Ti<sub>4</sub>CO<sub>2</sub>N [R-3m] by PET-OMat, Reuss's bound at 300 K (on a structure that the potential relaxed and DFT didn't) -> Reuss bulk modulus at 300 K from a machine-learning interatomic potential 210 GPa